Simulation summary

formula  system  functional  remark  result
substitutional Ir replacing one Si atom at a depth of 2.7 Å beneath the Si-terminated hexagonal MoSi2(10-11) surface  -  BEEF-vdW on rescaled rev-vdW-DF2 geometries  the same calculation in rev-vdW-DF2 missed its lab check on pure metals  formation energy of substitutional Ir on the Si site (referenced to the elemental solids) 1.22 eV; segregation energy relative to the equivalent site 4.5 Å below the surface (negative if this site is favored) -0.59 eV
Ga at an Ni site in a-Ni55W45  mean over sites  PBEsol on r2SCAN geometries  not checked against measurements; a learned potential made the glass  ΔE_sub, reference: bulk Ga, bulk Ni -0.28 eV
substitutional Mo on a top-layer Ti site of the Si/Ti-terminated C54 TiSi2(131) surface  axes a < b < c  BEEF-vdW on rescaled rev-vdW-DF2 geometries  the same calculation in rev-vdW-DF2 missed its lab check on pure metals  formation energy of substitutional Mo on the Ti site (referenced to the elemental solids) 0.60 eV; segregation energy relative to the equivalent site 4.6 Å below the surface (negative if this site is favored) 0.47 eV
substitutional Sc at a top-layer Al site of the Al-terminated RuAl(100) surface  -  RPBE on rescaled rev-vdW-DF2 geometries  the same calculation in rev-vdW-DF2 missed its lab check on pure metals  formation energy of substitutional Sc on the Al site (referenced to the elemental solids) -0.46 eV; segregation energy relative to the equivalent site 5.8 Å below the surface (negative if this site is favored) -0.81 eV
substitutional Rh on one Si site 3.2 Å below the Si-terminated Mo3Si(110) surface  -  RPBE on rescaled rev-vdW-DF2 geometries  the same calculation in rev-vdW-DF2 missed its lab check on pure metals  formation energy of substitutional Rh on the Si site (referenced to the elemental solids) 1.18 eV
Sc in place of one Al atom 2.2 Å below the Al/Rh-terminated RhAl(110) surface  -  RPBE on rescaled rev-vdW-DF2 geometries  the same calculation in rev-vdW-DF2 missed its lab check on pure metals  formation energy of substitutional Sc on the Al site (referenced to the elemental solids) 0.22 eV; segregation energy relative to the equivalent site 4.3 Å below the surface (negative if this site is favored) -0.01 eV
Nb at an Ni site in a-Ni55W45  mean over sites  DFT-r2SCAN  not checked against measurements; a learned potential made the glass  ΔE_sub, reference: bulk Nb, bulk Ni 0.44 eV
Ir substituting for one Mo atom 4.0 Å beneath the stepped Mo(321) surface  -  r2SCAN+rVV10 on rescaled rev-vdW-DF2 geometries  the same calculation in rev-vdW-DF2 missed its lab check on pure metals  formation energy of substitutional Ir on the Mo site (referenced to the elemental solids) 0.23 eV